crystal; space group; system; theory; remark; E_form [eV]
Sn₂Si₉C; P3m1; point defect V_Sn× (next to 4 Si), 36-atom cell, chemical potentials of the pure elements; HSE06; doubtful: it includes the strain energy of another functional's geometry; 1.5
LaYRh4Si4; P4/mmm; neutral Y vacancy, 40-atom cell, from the pure elements; r2SCAN-L; doubtful: it includes the strain energy of another functional's geometry; 4.1
Rb2TcF6; P-3m1; neutral F vacancy, 27-atom cell, from the pure elements; PET-MAD-S 1.6 (machine-learned potential); -; 4.6
Zr₅Sn₃C; P6₃/mcm; point defect V_Zr× (17-fold site), 36-atom cell, chemical potentials of the pure elements; PET-MAD-S 1.6 (machine-learned potential); -; 4.0
Co₂PtNiAl₄; R3̄m; point defect Al_Pt×, 32-atom cell, chemical potentials of the pure elements; r2SCAN+rVV10; doubtful: it includes the strain energy of another functional's geometry; 2.9
HgZn₅S₆; P3m1; point defect Sᵢ×, 48-atom cell, chemical potentials of the pure elements; r²SCAN; doubtful: it includes the strain energy of another functional's geometry; 1.9
BaSr₃Pd; Pm3̄m; point defect V_Pd×, 35-atom cell, chemical potentials of the pure elements; r2SCAN-L; doubtful: it includes the strain energy of another functional's geometry; 1.2
MgCdZn₄S₆; R3; point defect V_S× (next to 1 Cd, 1 Mg and 2 Zn), 48-atom cell, chemical potentials of the pure elements; r2SCAN+rVV10; -; 3.4